GGA-PBE predicts that BaFeCoAs2 in I-4m2, No. 119 (-2% biaxial strain in the (001) plane) has a mean atomic volume of 19.5 A^3/atom.
vdW-DF-C09 predicts that WHf2SiO8 in Pm, No. 6 has a mean atomic volume of 11.0 A^3/atom.